Formula & Space group & System & Functional & Remark & Result \\
\hline
amorphous Ga-Zn oxide (Ga:Zn = 2:1) & - & Zn atom (bonded to 4 O; 3.28 Å from the defect) at an O vacancy (charge +2; the missing O was bonded to 2 Ga and 1 Zn; nearest metals Zn at 1.8 Å, Ga at 2.1 Å, Ga at 2.6 Å, Zn at 3.0 Å and Ga at 3.3 Å) & r2SCAN & not checked against measurements; a learned potential made the glass; without the cell's charged background, about 0.2 eV higher per unit of positive charge; with the core hole its sign may differ & initial-state Zn 1s binding-energy shift (relative to its element's mean in the defect-free film) -0.32 eV; initial-state Zn 1s binding-energy shift (relative to the same atom without the defect) 0.07 eV \\
zincblende gallium monoarsenide & F$\bar{4}$3m, No. 216 & substitutional phosphorus on the gallium site (PGa) & HSE06 & unreliable, as a larger cell changes the relaxation energy greatly & relaxation energy (electron capture at charge +2) 0.21 eV \\
substitutional chlorine impurity (Cl_O) in amorphous In-Ga-Zn-O of composition In:Ga:Zn = 1:3:2 & - & at an O site originally bonded to Ga at 1.79 Å, Zn at 1.94 Å, Zn at 2.10 Å, In at 2.41 Å & HSE06 (relaxed in HSE06) & a learned potential made the glass; not checked against measurements; one site in one model; includes a lasting rearrangement of the glass & reaction energy of filling the O vacancy (negative if favourable) (from ½Cl2, charge 0 when empty and +1 when filled, Fermi level at the conduction band minimum) -0.33 eV \\
acid dissociation [WO(H$_{2}$PO$_{4}$)$_{2}$(OH)$_{2}$(H$_{2}$O)] ⇌ [WO$_{2}$(H$_{2}$PO$_{4}$)$_{2}$(OH)(H$_{2}$O)]⁻ + H⁺ in water & - & ligand, in any protonation state: phosphate & PBE0-D3(BJ)/SMD//B3LYP-D4 with 12 explicit outer waters & the same calculation in ωB97M-V/SMD missed its lab check; the method's mean absolute error on like measurements is 2.2 log units & pKa at 25 °C 1.3 \\
periclase (magnesium monoxide) & - & defect pair of substitutional titanium on the magnesium site and substitutional boron on the magnesium site (TiMg–BMg), charge -1, spin 1, about Cs symmetry, nucleus: O with 5 Mg at 1.96 to 2.07 Å, 3.68 Å from the atom with the most spin, mean of 2 alike & r2SCAN on HSE06 geometries & - & quadrupole coupling eQVzz/h of ¹⁷O 1.29 MHz; net spin on the atom (in its Voronoi cell) 0.027 electrons \\
V on Ru's site in amorphous Ru70Ta30 & - & mean over sites & PBEsol on r2SCAN geometries & not checked against measurements; a learned potential made the glass; sites were chosen for an easy hop of the host's atom & binding energy to a neighbouring Ru vacancy (positive if they attract) 0.10 eV; barrier to hop into a neighbouring Ru vacancy 0.24 eV \\
cubic yttrium sesquioxide & Ia$\bar{3}$, No. 206 & defect pair of a vacant oxygen site and substitutional aluminum on the yttrium site (VO–AlY), charge -2, C1 symmetry, local vibrational mode: the highest of 2, mainly a stretch of O-Al & RPBE at r2SCAN's lattice & its lab check passed, but had no case like this; may lie within the host's longitudinal optical band & harmonic wavenumber 631 cm-1 \\
γ-InSe (R3m) with Si on 2% of the In sites (3.4×10²⁰ cm⁻³) & - & bulk layered crystal, periodic array of neutral dopants, site beside 3 Se and 1 In (in its layer's lower half, along z), at the undoped r2SCAN+rVV10 lattice, site symmetry 3m, no spin-orbit coupling & LAK on r2SCAN+rVV10 geometries & not checked against measurements; another form is close in energy, and other methods may prefer it & Fermi level above the conduction band edge (undoped host with as many electrons in rigid bands) 0.608 eV; density of states at the Fermi level (undoped host with as many electrons in rigid bands) 4e+21 per eV per cm³ \\